| Crystal | System | Functional | Remark | Infrared intensity I_⊥ (per cell, field perpendicular to the surface plane) [km/mol] |
|---|---|---|---|---|
| α-cristobalite SiO2(101) with 4.9 single silanols per nm² | band of the O-H stretch of weakly hydrogen-bonded OH bonded to Si and Sn (one mode per cell) at the reacting site after the step Sn-O-H* + HfCl4 → Sn-O-HfCl3* + HCl (earlier: SnCl4 binds at O-H and loses Cl as HCl, then H2O replaces the grafted group's Cl with OH, releasing HCl (three times)), 1.6 nm² cell | GGA-PBEsol | not checked against measurements; the product may have lower forms | 13 |